Calculated properties

tetragonal nickel tantalate (NiTa2O6) (P42/mnm), (100) surface, 9.5 Å thick film by SevenNet-0 (machine-learned potential) => E_surf 0.99 J m⁻²
orthorhombic Sr2Ni3RuGe4 (strontium nickel ruthenium germanide) (C222) by MACE-MPA-0 (machine-learned potential) => arithmetic mean of the Voigt and Reuss shear moduli 36.42 GPa, Young's modulus (Voigt–Reuss–Hill average) 91.76 GPa, highest Γ-point phonon frequency of the simulation cell 229.6 cm^-1, Hill-averaged Poisson ratio 0.260, longitudinal sound velocity vl (polycrystalline) 4.120 km/s, transverse wave speed cT in a polycrystalline solid 2.346 km/s
orthorhombic titanium monosilicide (TiSi) (Cmcm) by DFT (r2SCAN) => DOS near EF (about ±0.4 eV) 0.435 states/eV per atom
NaCl-type neptunium monoselenide, (110) surface, 12.1 Å thick film by DFT (PBEsol) => DOS near EF (about ±0.2 eV) 3.811 states/eV per atom, spin polarization ratio near the Fermi energy 86.72 %, largest atomic spin magnetic moment 3.827 μ_B
LaYAuSi3 (Fmmm), Zn substituting for Au, 1 in 4 by vdW-DF-C09 => DOS near EF (about ±0.4 eV) 0.349 states/eV per atom
AgAu3Sn (C2/c), neutral Ag vacancy, 30-atom cell, from the pure elements by DFT (r2SCAN) (remark: doubtful: this method may have relaxed the cell to another structure than the given one) => formation energy 0.34 eV
tetragonal TaCu3Zn2 intermetallic (P4/mmm), neutral H_{i}, supercell size: 24 atoms, reference: pure elements by DFT-LDA (remark: doubtful: it includes the strain energy of another functional's geometry) => formation energy -0.50 eV
trigonal Mg3MnN3 (magnesium manganese nitride) (P3), neutral Mg_{Mn}, 42-atom host supercell by LDA+U => net spin magnetization integrated over the cell 3.001 μ_B, largest atomic spin magnetic moment 2.433 μ_B
BSiPN4 (R3) by DD-r2SCANH => calculated largest Eg near the Fermi energy 7.061 eV, calculated occupied-unoccupied gap 7.061 eV
Sn6AsP2Se6 (C2/m) by OFR2 => DOS near EF (about ±0.4 eV) 0.265 states/eV per atom
monoclinic RbAgO2 (rubidium silver oxide) (C2/c), (100) surface, 6.5 Å thick film by hybrid DFT (HSE06) => calculated VBM–CBM gap 2.89 eV
tetragonal Hf2TaAu intermetallic (P4/mmm) by DFT (PBEsol) => DOS near EF (about ±0.2 eV) 0.894 states/eV per atom, average Fermi velocity 4.292 10⁵ m/s, elastic tensor component C11 172.4 GPa, elastic tensor component C12 172.4 GPa, elastic tensor component C13 136.6 GPa, elastic tensor component C33 156.5 GPa
cubic Fe3As (iron arsenide) (Pm-3n), Pb_{As}, substituted fraction x = 1/8 by DFT (r2SCAN) => DOS near EF (about ±0.4 eV) 0.539 states/eV per atom, spin polarization ratio near the Fermi energy -39.32 %, net spin magnetization integrated over the cell 64.05 μ_B, largest atomic spin magnetic moment 2.797 μ_B
rhombohedral TiTa3Nb2Ge3 (titanium tantalum niobium germanide) (R3) by optB88-vdW => DOS near EF (about ±0.4 eV) 0.566 states/eV per atom
tetragonal Rb4RhO5 (rubidium rhodium oxide) (I4), N_{O} (site 1 of 2), substituted fraction x = 1/15 by hybrid DFT (HSE06) => calculated largest Eg near the Fermi energy 1.915 eV, calculated occupied-unoccupied gap 1.915 eV, net spin magnetization integrated over the cell 6 μ_B, largest atomic spin magnetic moment 1.443 μ_B
RuNi8 (I4/mmm) by HSE12s => calculated VBM–CBM gap 0.00 eV
monoclinic La3NTe3 (C2/m), O_{N}, substituted fraction x = 1/4 by DFT (PBEsol) => substitution energy -2.62 eV
monoclinic ordered Ba0.2Ca0.8Te (C2/m) by PET-OMat-S (machine-learned potential) => arithmetic mean of the Voigt and Reuss shear moduli 20.88 GPa, Young's modulus (Voigt–Reuss–Hill average) 52.18 GPa, Hill-averaged Poisson ratio 0.250, longitudinal sound velocity vl (polycrystalline) 3.757 km/s, transverse wave speed cT in a polycrystalline solid 2.170 km/s, θD^el 219.2 K
trigonal MgCuSi (magnesium copper silicide) (P31m), Ge_{Si} (next to 6 Cu and 3 Mg), substituted fraction x = 1/9 by DFT (r2SCAN) => substitution energy -0.06 eV
MgNiSn2 (Cmmm), (100) surface, 11.5 Å film by DFT (PBEsol) => DOS near EF (about ±0.2 eV) 0.533 states/eV per atom
tetragonal Zr2AgIn intermetallic (P4/mmm), neutral v_{Zr}, supercell size: 32 atoms, reference: pure elements by hybrid DFT (HSE06) (remark: doubtful: it includes the strain energy of another functional's geometry) => formation energy 1.71 eV
monoclinic Hf2V2C3N (C2/m) by DFT (r2SCAN) => calculated VBM–CBM gap 0.00 eV
monoclinic Mg6YSc3Co4 intermetallic (Cm) by DFT (r2SCAN) => mean Y–neighbor distance (6 nearest neighbors) 2.773 angstrom, mean Sc–neighbor distance (6 nearest neighbors) 2.701 angstrom
Hf2Al (P63/mmc) by r2SCAN-L => DOS near EF (about ±0.4 eV) 0.844 states/eV per atom